First-principles data

NiF⁺ formation from gas-phase NiFCl (e⁻ + NiFCl → NiF⁺ + Cl + 2e⁻) by CCSD(T)//ωB97X-D3(BJ) (remark: not checked against measurements) => thermochemical threshold energy at 0 K 13.42 eV
fluorinated monoclinic ZrO2(001), with 7.5 bridging F per nm², after adsorbing 3.7 HF per nm², removal of one surface atom as ZrF4(g), 1.07 nm² cell by HSE06//r2SCAN+rVV10 (remark: not checked against measurements; an upper bound) => removal energy (at the easiest site found, with any ligands taken from the surface) 3.97 eV
HfCp2Me2 adsorbed on bare β-Mo2N(001), undissociated, 0.69 molecules/nm² by r2SCAN+rVV10 (remark: partly dissociated, with a bond stretched by over 18%; the surface is metastable, as it has a lower form) => shortest bond from adsorbate Hf to surface Mo 2.88 Å, shortest bond from adsorbate C to surface Mo 2.25 Å, shortest bond from adsorbate Hf to surface N 2.35 Å, shortest bond from adsorbate H to surface Mo 2.08 Å, largest change in Hf-C bond length on adsorption 1.797 Å, largest change in C-C bond length on adsorption 0.108 Å
product complex of the gas-phase reaction HfCpCl3 + Si(OSiH3)3 → HfCpCl2 + SiCl(OSiH3)3, doublet; second reactant: a molecular model of an E′ centre, which is a threefold Si with an unpaired electron; surface modeled: silica by ωB97X-D3(BJ) => Hf-Cl distance (bond that the reaction breaks) 3.87 Å, Hf-Cl Mayer bond order (bond that the reaction breaks) 0.03, Si-Cl distance (bond that the reaction forms) 2.03 Å, Si-Cl Mayer bond order (bond that the reaction forms) 1.23
Si–C cleavage reaction of SiF3-CH(SiH3)2 (a cluster modeling SiC or SiCO) with HF in water, explicit solvation by 3 further H2O, 1 mol dm⁻³ etchant, by an associative mechanism by PBE0-D3(BJ)/SMD//B3LYP-D4 (remark: this method missed its lab check) => Gibbs energy barrier at 25 °C (largest rise from the reactants or any minimum reached first) 148.3 kJ/mol, log10 of the Eyring rate per bond in s⁻¹ (25 °C, 1 mol/L of etchant) -13.2
Hf7P4 (C2/m, no. 12) by r2SCAN+rVV10//rev-vdW-DF2 (remark: not checked against measurements) => harmonic free energy of formation at 200 °C (from solid Hf and black phosphorus) -1.168 eV/atom, harmonic free energy of formation at 300 °C (from solid Hf and black phosphorus) -1.163 eV/atom, harmonic free energy of formation at 400 °C (from solid Hf and black phosphorus) -1.158 eV/atom
B-doped wurtzite GaN with B on 16.7% of cation sites, 0 GPa, Ga40B8N48 quasirandom supercell, single configuration by r2SCAN+rVV10 (remark: not checked against measurements) => static permittivity perpendicular to c (at fixed strain) 9.95, static permittivity along c (at fixed strain) 11.84
gaseous InH3(NMe3), name: trihydrido(trimethylamine)indium by CCSD(T)//ωB97X-D3(BJ) (remark: not checked against measurements; the ion is at best metastable) => anion vertical detachment energy (the anion is in loosely held pieces) 1.30 eV
TaCl5 adsorbed on bare Ir(111), coverage 0.98 per nm², intact by r2SCAN+rVV10 => net Bader charge on the adsorbate -0.22 e, work function change on adsorption 0.05 eV
(21-30)-plane 180° domain wall of wz-AlN, IDB* wall with one kink per 2.5 unit cells, moving by kink propagation, +2% biaxial strain in the basal plane by r2SCAN+rVV10 => mean bond length of Al (inside a domain) 1.908 Å, mean bond length of Al (at the wall) 1.904 Å, mean bond length of Al (at the moving wall's transition state) 1.911 Å
α-cristobalite SiO2(101) surface with 4.9 single silanol groups per nm², surface O atom (bonded to H and Si, and to Hf of the adsorbate; donating an H bond to O; level with the adsorbate-free surface's top heavy atom) beside the adsorbed product of the step O-Hf(NEtMe)3* + N2H4 → O-Hf(NEtMe)2(NHNH2)* + HNEtMe (earlier: Hf(NEtMe)4 binds at O-H and loses NEtMe as HNEtMe), adsorbed at an areal density of 0.61/nm² by PBEsol ΔSCF on r2SCAN+rVV10 geometries (remark: its lab check passed, but had no case like this; the product may have lower forms) => core-level O 1s binding energy (from the vacuum level of the adsorbate-free surface, calibrated to one measured line) 538.42 eV, core-level O 1s binding-energy shift (relative to the substrate's own line) 0.48 eV
reaction Ru(cymene)(tmm)* → Ru(CH2C(CH)CH2)(cymene)* + H* on Ru(0001) precovered with 10.1 H per nm², 1.59 nm² cell, cymene: p-cymene, tmm: trimethylenemethane by rev-vdW-DF2 (remark: this method missed its lab check on clean surfaces' barriers; the search may have missed a lower arrangement of the layer; any barrier to entering the layer is left out) => energy of the transition state relative to the gas-phase reactant -1.04 eV
isolated K atom on defective free-standing ML 1T-HfS2 (one V_S, upper S sublayer) by rev-vdW-DF2 on r2SCAN+rVV10 geometries (remark: the same calculation in r2SCAN+rVV10 missed its lab check; a site away from the opening is lower) => binding energy (at its deepest site, against the free atom, positive if bound) 2.32 eV, energy relative to an adatom on the pristine sheet (at its deepest site) 0.33 eV
beta-Si3N4, vacancy-O pair (V_N–O_N), net charge 0, C1 with pseudo-Cs symmetry by PBEsol at r2SCAN's lattice => mean distance from O to 2 Si neighbours (for the defect's O) 1.666 Å
bare, unpassivated (-111) surface of the monoclinic polymorph of HfO2, Mo atom (in ClMoO2; bonded to 2 O and Cl, and to 2 O of the surface) of the adsorbed product of the step MoO2Cl2 → MoO2Cl* + Cl*, adsorbed at an areal density of 0.76/nm² by r2SCAN ΔSCF on r2SCAN+rVV10 geometries (remark: its lab check passed, but had no case like this; its calibration, in a metal, may not carry over; the product may have lower forms; less sure, as electrons probably drifted into a level that the hole pulls down; functionals disagree widely; less sure for a transition metal in a compound) => core-level Mo 3d5/2 binding energy (from the vacuum level of the adsorbate-free surface, calibrated to one measured line) 238.10 eV
interstitial C at the coincidence interface of tetragonal MoSi2(110) with N-terminated wurtzite AlN(000-1), Γ = 1/0.71 atoms/nm², 4:9 interface supercell, twisted by 0.1°, AlN lattice strained -2.8% and -3.1% by DFT-r2SCAN (remark: not checked against measurements; an idealized interface, with no sites tried inside the AlN; the fracture surfaces are metastable; the conductor would break within itself first) => free-surface segregation energy from an interstitial site in bulk MoSi2 (negative if bound) (solute on the MoSi2 fracture surface) -5.31 eV
amorphous InGaZnO4 (cooled at 3 K/ps), O atom (neighbours Zn at 1.90 Å (which has 3 O), In at 2.19 Å (5 O), Zn at 2.22 Å (5 O), In at 2.25 Å (6 O); 3.28 Å from the defect) at an O vacancy (charge +1; the missing O was bonded to 2 In, 1 Ga and 1 Zn; nearest metals Zn at 1.8 Å, In at 2.0 Å, Ga at 2.1 Å, In at 3.1 Å and Ga at 3.6 Å) by HSE06 on r2SCAN geometries (remark: a learned potential made the glass; it may ionize in a larger cell; this form is never the stable one in HSE06) => net s spin on the atom (in its PAW sphere) 0.004 electrons, net p spin on the atom (in its PAW sphere) 0.035 electrons
CH3NH2(a) → CH2NH2(a) + H(a) on CoAl(110)-Al/Co by r2SCAN+rVV10//rev-vdW-DF2 (remark: the same calculation in rev-vdW-DF2 missed its lab check; the slab's lower magnetic state isn't used) => activation barrier from the adsorbed reactant 0.73 eV, energy of the transition state relative to the gas-phase reactant -0.56 eV
Ta/N co-substituted polar orthorhombic HfO2, Ta at 3.12% of the cation sublattice and N at 1.56% of the anion sublattice, fully relaxed, one Hf31TaO63N SQS, uniform switching through the tetragonal P4_2/nmc structure by DFT (LDA) (remark: the same calculation in r2SCAN+rVV10 missed its lab check; real films switch at far lower fields) => intrinsic coercive field from the path's steepest slope (forward) 19.0 MV/cm, intrinsic coercive field from the path's steepest slope (backward) 19.3 MV/cm
chlorine-covered silicon (001)-2×1 surface with its in-plane lattice parameter changed by +3.0%, reaction H(g) + Cl* → HCl(g) (abstraction by a radical) at a surface Si atom, surface cell area 2.51 nm² by RPBE//r2SCAN+rVV10 (remark: r2SCAN+rVV10 missed its lab check on barriers) => activation barrier (from the adsorbed state) 0.17 eV, transition-state energy (relative to the separated reactants) 0.25 eV, reverse barrier (from the adsorbed products) 0.90 eV, overall barrier (largest rise from any state to a later one, desorption included) 0.25 eV
bare Pnma-NiSi(010) (shortest cell edge along b), surface Ni atom (bonded to 4 Si, and to N of the adsorbate; 0.4 Å above the adsorbate-free surface's top heavy atom) beside reacted N2O (split into N2 (on Ni) and O (on Si)), adsorbed at an areal density of 0.89/nm² by PBEsol ΔSCF on r2SCAN+rVV10 geometries (remark: its lab check passed, but had no case like this; the thin slab distorts; the surface is metastable, as it has a lower form; other products may be lower) => core-level Ni 2p3/2 binding-energy shift (relative to the substrate's own line) -0.58 eV
one Cu ad-atom on Cu(100) covered by 1.0 ML of pseudomorphic Pd by r2SCAN+rVV10 (remark: not checked against measurements; a lower route may have been missed; the adatom is partly embedded, or the surface buckles under it; probably depends on the cell's size; the added element's arrangement is assumed) => barrier for exchange with a surface atom 1.053 eV
Re + H dissociation channel of the isolated ReH molecule by ωB97M-V//ωB97X-D3(BJ) (remark: not checked against measurements) => bond dissociation energy at 0 K 2.10 eV
displacement of 2 H2O from [Zn(H2O)6]²⁺(aq) by CO3²⁻(aq) to form [Zn(HCO3)(OH)(H2O)3](aq), ligand, in any protonation state: carbonate by PBE0-D3(BJ)/SMD//B3LYP-D4 with no outer waters (remark: the same calculation in ωB97M-V/SMD missed its lab check; the method's mean absolute error on like measurements is 8.8 log units) => log10 of the binding constant at 25 °C 16.0
clean NiAl(110), Br atom (bonded to Al and 2 Ni of the surface) of reacted HBr (split into Br (on Al and Ni) and H (on Ni)), adsorbed at an areal density of 1.08/nm² by r2SCAN+rVV10 (remark: other products may be lower) => bond length Br-Al (to the surface) 2.53 Å, bond length Br-Ni (to the surface) 2.55 Å, height above the adsorbate-free surface's top heavy atom 1.9 Å
interstitial hydrogen near the interface between amorphous SiO2 and the underlying amorphous InGaZnO4, distance to interface 2 = 6.0 Å, in a-SiO2, CN(O) = 1 at q = +1, CN(Si) = 1 at q = -1, E_F - E_VBM(a-InGaZnO4) = 0, μ referenced to H2 molecules by DFT-HSE06 (remark: one site in one model; not checked against measurements) => formation energy (charge 0) 2.35 eV
single Cu adatom on 4H-SiC(0001), with one H on each top Si atom by DFT-PBEsol (remark: the same calculation in r2SCAN+rVV10 missed its lab check on barriers) => hopping diffusion barrier in the easiest direction 0.321 eV
Y-doped wurtzite GaN with Y on 25% of cation sites, 0 GPa, Ga36Y12N48 quasirandom supercell, single configuration by DFT-HSE06 (remark: not checked against measurements) => static permittivity perpendicular to c (at fixed strain) 10.71, static permittivity along c (at fixed strain) 13.42
wurtzite Al0.75Sc0.25N co-doped with Zn (8.33% of cation sites) and Ti (8.33% of cation sites), 0 GPa, Al28Sc12Ti4Zn4N48 quasirandom supercell, single configuration by DFT (LDA) => static permittivity perpendicular to c (at fixed strain) 10.47, static permittivity along c (at fixed strain) 15.05
Al3Ti (I4/mmm, no. 139), vacancy-assisted Ni migration, substitutional on the Al site, paired with V_Al by optB86b-vdW on r2SCAN geometries (remark: the same calculation in r2SCAN missed its lab check) => activation energy of diffusion at a fixed vacancy concentration 0.99 eV
gaseous RhOF2, name: difluorooxorhodium by B2GP-PLYP-D3(BJ)//ωB97X-D3(BJ) (remark: not checked against measurements; a ground state's spin is unsure) => adiabatic ionization energy 10.98 eV
Ge (Fd-3m, no. 227), Ag occupying an interstitial site at a (111) extrinsic fault, in the q = +1 charge state by r2SCAN (VASP) => Bader charge of Ag (on the lowest site in or beside the fault) 0.2 e, shortest Ag-Ge distance (on the lowest site in or beside the fault) 2.712 Å, Bader charge of Ag (far from the fault) 0.1 e, shortest Ag-Ge distance (far from the fault) 2.601 Å